{"formula": "O diffusion along the coincidence interface of Mo(110) with Ti-terminated TiN(111)", "case": "periodic interface cell with 14:13 surface cells, 0.8° between the lattices, TiN strain 0.2% × -2.7%", "xc": "RPBE", "remark": "the same calculation in r2SCAN missed its lab check; an idealized interface; the saddle lies below the minimum in this method, so it's no true barrier", "activation energy in the easiest direction minus the bulk's [eV]": 1.65, "activation energy in the easiest direction minus the bulk's, plus the segregation energy [eV]": -1.41}
{"formula": "Mo self-diffusion along the coincidence interface of Mo(110) with N-terminated WC-type TaN(0001)", "case": "periodic interface cell with 15:14 surface cells, 0.4° between the lattices, TaN strain 1.4% × -0.7%", "xc": "DFT-r2SCAN", "remark": "this method missed its lab check; an idealized interface; may depend on the cell's width", "activation energy in the easiest direction minus the bulk's [eV]": -1.00}
{"formula": "Cu self-diffusion along the coincidence interface of Cu(111) with C-terminated 3C-SiC(-1-1-1)", "case": "matched at 13:9 surface cells, rotated by 13.9°, SiC strained by -1.4% and -1.4%", "xc": "RPBE", "remark": "the same calculation in r2SCAN missed its lab check; an idealized interface; may depend on the cell's width", "activation energy in the easiest direction minus the bulk's [eV]": -0.72}
{"formula": "Cu migration along the hcp Ru (10-12)[1-210] symmetric tilt GB", "xc": "RPBE", "remark": "the same calculation in r2SCAN missed its lab check; may depend on the cell's width", "activation energy in the easiest direction minus the bulk's [eV]": -1.04, "activation energy in the easiest direction minus the bulk's, plus the segregation energy [eV]": -1.53}
{"formula": "Cu self-diffusion along the coincidence interface of Cu(111) with Ti(0001)", "case": "4:3 coincidence cell, rotation angle 30°, Ti strained by -0.6% and -0.6%", "xc": "DFT-r2SCAN", "remark": "this method missed its lab check; an idealized interface; metastable, as the host can rebuild around the defect; may depend on the cell's width", "activation energy in the easiest direction minus the bulk's [eV]": -0.57}
{"formula": "O diffusion along the Σ3 (110) twist grain boundary in bcc Mo", "xc": "DFT-r2SCAN", "remark": "this method missed its lab check; the saddle lies below the minimum in this method, so it's no true barrier", "activation energy in the easiest direction minus the bulk's [eV]": 0.99, "activation energy in the easiest direction minus the bulk's, plus the segregation energy [eV]": -0.53}
{"formula": "Pd migration along the Σ5 (310)[001] symmetric tilt grain boundary in fcc Au", "xc": "DFT-r2SCAN", "remark": "this method missed its lab check; may depend on the cell's width", "activation energy in the easiest direction minus the bulk's [eV]": -0.44, "activation energy in the easiest direction minus the bulk's, plus the segregation energy [eV]": -0.39}
{"formula": "Al self-diffusion along the Σ5 (210)[001] symmetric tilt boundary in fcc Al", "xc": "DFT-PBEsol", "remark": "the same calculation in r2SCAN missed its lab check; may depend on the cell's width", "activation energy in the easiest direction minus the bulk's [eV]": -0.88}
{"formula": "Ir self-diffusion along the coherent interface of Ir(111) with Ru(0001)", "case": "1:1 coincidence cell, rotation angle 0°, Ru strained by 0.5% and 0.5%", "xc": "DFT-r2SCAN", "remark": "this method missed its lab check; an idealized interface; metastable, as the host can rebuild around the defect", "activation energy in the easiest direction minus the bulk's [eV]": -0.04}
{"formula": "GB diffusion of Ta in fcc Cu, Σ9 (221)[1-10] symmetric tilt boundary", "xc": "RPBE", "remark": "the same calculation in r2SCAN missed its lab check; may depend on the cell's width", "activation energy in the easiest direction minus the bulk's [eV]": -0.65, "activation energy in the easiest direction minus the bulk's, plus the segregation energy [eV]": -0.83}
{"formula": "manganese diffusion along the coincidence-site-lattice interface between copper (111) and titanium-terminated TiN(111)", "case": "periodic interface cell with 4:3 surface cells, 30° between the lattices, TiN strain -2.4% × -2.4%", "xc": "RPBE", "remark": "the same calculation in r2SCAN missed its lab check; an idealized interface; may depend on the cell's width", "activation energy in the easiest direction minus the bulk's [eV]": -0.37, "activation energy in the easiest direction minus the bulk's, plus the segregation energy [eV]": -0.42}
{"formula": "Rh self-diffusion along the coincidence interface of Rh(111) with N-terminated WC-type TaN(0001)", "case": "matched at 16:13 surface cells, rotated by 13.9°, TaN strained by 1.5% and 1.5%", "xc": "RPBE", "remark": "the same calculation in r2SCAN missed its lab check; an idealized interface; may depend on the cell's width", "activation energy in the easiest direction minus the bulk's [eV]": -1.94}
{"formula": "Rh self-diffusion along the coincidence interface of Rh(111) with Si-terminated 3C-SiC(111)", "case": "periodic interface cell with 4:3 surface cells, 30° between the lattices, SiC strain 0.7% × 0.7%", "xc": "DFT-PBEsol", "remark": "the same calculation in r2SCAN missed its lab check; an idealized interface; metastable, as the host can rebuild around the defect; may depend on the cell's width", "activation energy in the easiest direction minus the bulk's [eV]": -0.72}
{"formula": "Re migration along the Σ5 (210)[001] symmetric tilt grain boundary in fcc Ir", "xc": "DFT-r2SCAN", "remark": "this method missed its lab check; not relaxed in its magnetic state", "activation energy in the easiest direction minus the bulk's [eV]": -1.77, "activation energy in the easiest direction minus the bulk's, plus the segregation energy [eV]": -1.83}